formula; symmetry; theory; μn (photodiode) [cm²/(V s)]; hole mobility in the photodiode [cm²/(V s)]
CuGa2AsS2; No. 119; AMSET (on r2SCAN's bands); 1156.4; 93.4
BaTe3; No. 113; AMSET (on HSE06's bands); 27.8; 10.1